Simulation summary

hexagonal HfRhGe (P$\bar{6}$2m, No. 189) (crystal structure from r2SCAN) was studied in HSE06, where its mean Fermi velocity equals 3.74 ×10⁵ m/s. tetragonal KCu$_{4}$Se$_{3}$ (P4/mmm, No. 123) (crystal structure from r2SCAN) was studied in r2SCAN with spin–orbit coupling, where its mean Fermi velocity equals 3.31 ×10⁵ m/s. Within r2SCAN with spin–orbit coupling, MgZn2-type CaCd$_{2}$ (crystal structure from r2SCAN) is found to have a mean Fermi velocity of 6.83 ×10⁵ m/s. Within LAK, cubic perovskite CsAuCl$_{3}$ (crystal structure from r2SCAN) (remark: without dispersion, so weakly bound layers or chains may lie too far apart) is found to have a mean Fermi velocity of 8.63 ×10⁵ m/s. monoclinic Pt$_{5}$Se$_{4}$ (P2$_{1}$/c, No. 14) (r2SCAN-relaxed structure, b < a < c) was studied in r²SCAN, where its mean Fermi velocity equals 5.51 ×10⁵ m/s. tetragonal pentavanadium trisilicide (crystal structure from r2SCAN) was studied in r²SCAN, where its mean Fermi velocity equals 2.18 ×10⁵ m/s. Within r²SCAN, hexagonal ScCuGe (P$\bar{6}$2m, No. 189) (crystal structure from r2SCAN) is found to have a mean Fermi velocity of 3.86 ×10⁵ m/s. famatinite Cu$_{3}$SbS$_{4}$ (crystal structure from r2SCAN) was studied in r2SCAN with spin–orbit coupling (remark: it has a gap, or nearly one, in some functional, so may be no metal), where its mean Fermi velocity equals 2.48 ×10⁵ m/s. Within LAK, zeta′-Au$_{5}$Sn (crystal structure from r2SCAN) is found to have a mean Fermi velocity of 11.6 ×10⁵ m/s. Within PBEsol, BaCu (P63/mmc) (r2SCAN structure) (remark: without dispersion, so weakly bound layers or chains may lie too far apart) is found to have a mean Fermi velocity of 4.90 ×10⁵ m/s. orthorhombic zirconium digermanide (ZrGe$_{2}$) (Cmcm, No. 63) (r²SCAN geometry, c < a < b setting) was studied in r²SCAN, where its mean Fermi velocity equals 6.41 ×10⁵ m/s. Within LAK, NbPt3 (Pmmn) (r2SCAN structure, axes a < c < b) is found to have a mean Fermi velocity of 4.51 ×10⁵ m/s. CuBe2 (Fd-3m) (r2SCAN structure) was studied in r²SCAN, where its mean Fermi velocity equals 9.41 ×10⁵ m/s. Within PBEsol, hexagonal ScRu$_{6}$P$_{4}$ (P$\bar{6}$m2, No. 187) (crystal structure from r2SCAN) is found to have a mean Fermi velocity of 3.63 ×10⁵ m/s. Mo2NiB2 (Immm) (r2SCAN structure, axes a < b < c) was studied in r2SCAN with spin–orbit coupling, where its mean Fermi velocity equals 3.77 ×10⁵ m/s. Within LAK, tetragonal RbAu$_{4}$In$_{2}$ (I4/mcm, No. 140) (crystal structure from r2SCAN) is found to have a mean Fermi velocity of 9.04 ×10⁵ m/s. tetragonal CoGa$_{3}$ (P4$_{2}$/mnm, No. 136) (crystal structure from r2SCAN) was studied in PBEsol, where its mean Fermi velocity equals 4.15 ×10⁵ m/s. AuTe2Cl (Cmcm) (r2SCAN-relaxed structure, a < c < b) was studied in LAK (remark: without dispersion, so weakly bound layers or chains may lie too far apart; its Fermi surface is small, so slight doping could change this greatly), where its mean Fermi velocity equals 4.73 ×10⁵ m/s. Within r2SCAN with spin–orbit coupling, hexagonal Mg$_{3}$Pt (P6$_{3}$/mmc, No. 194) (crystal structure from r2SCAN) is found to have a mean Fermi velocity of 7.52 ×10⁵ m/s. Within PBEsol, LaPt2Ge2 (P4/nmm) (r2SCAN structure) is found to have a mean Fermi velocity of 5.14 ×10⁵ m/s. Within PBEsol, T2-molybdenum borosilicide (crystal structure from r2SCAN) is found to have a mean Fermi velocity of 4.40 ×10⁵ m/s. monoclinic Hf$_{2}$NiP (P2$_{1}$/m, No. 11) (r2SCAN-relaxed structure, b < a < c) was studied in r²SCAN, where its mean Fermi velocity equals 3.94 ×10⁵ m/s. Within HSE06, rhombohedral Mo$_{3}$S$_{3}$Br (R$\bar{3}$, No. 148) (crystal structure from r2SCAN) is found to have a mean Fermi velocity of 2.32 ×10⁵ m/s. cubic Mg$_{4}$Rh$_{7}$P$_{6}$ (Im$\bar{3}$m, No. 229) (crystal structure from r2SCAN) was studied in PBEsol, where its mean Fermi velocity equals 3.50 ×10⁵ m/s. Heusler ScCu$_{2}$In (Fm$\bar{3}$m, No. 225) (crystal structure from r2SCAN) was studied in r²SCAN, where its mean Fermi velocity equals 6.81 ×10⁵ m/s. L12 ScPt$_{3}$ (Pm$\bar{3}$m, No. 221) (crystal structure from r2SCAN) was studied in r²SCAN, where its mean Fermi velocity equals 5.11 ×10⁵ m/s. Within HSE06, B2 TiOs (crystal structure from r2SCAN) is found to have a mean Fermi velocity of 7.60 ×10⁵ m/s. tetragonal LaNiSi (I4$_{1}$md, No. 109) (crystal structure from r2SCAN) was studied in PBEsol, where its mean Fermi velocity equals 2.97 ×10⁵ m/s. hexagonal Zr$_{5}$Al$_{4}$ (P6$_{3}$/mcm, No. 193) (crystal structure from r2SCAN) was studied in r²SCAN, where its mean Fermi velocity equals 3.17 ×10⁵ m/s. cubic lanthanum sesquicarbide (La$_{2}$C$_{3}$) (I$\bar{4}$3d, No. 220) (crystal structure from r2SCAN) was studied in r²SCAN, where its mean Fermi velocity equals 1.70 ×10⁵ m/s. CsCl-type LiHg (Pm-3m) (r2SCAN structure) was studied in LAK, where its mean Fermi velocity equals 13.0 ×10⁵ m/s. orthorhombic Hf$_{3}$Cu$_{4}$Si$_{4}$ (Immm, No. 71) (r2SCAN-optimized geometry with lattice parameters a < b < c) was studied in PBEsol, where its mean Fermi velocity equals 4.49 ×10⁵ m/s.